DFT results

rhombohedral YZnPS (R3̄m, no. 166), sheet, 1 layer thick | HISS | calculated min. direct gap: 2.384 eV | reciprocal of the direction-averaged inverse hole effective mass: 0.229 m₀
tetragonal BaGeP₂ (110) surface (I4̄2d, no. 122), 10.2 Å thick film | HISS | calculated min. direct gap: 2.267 eV
rhombohedral Pb₄S₂SeTe (101̄0) surface (R3̄m, no. 166), 5.0 Å thick film | HSE | calculated min. direct gap: 1.455 eV
cubic SrCaSn (110) surface (F4̄3m, no. 216), 8.2 Å thick film | HSEsol | calculated min. direct gap: 0.591 eV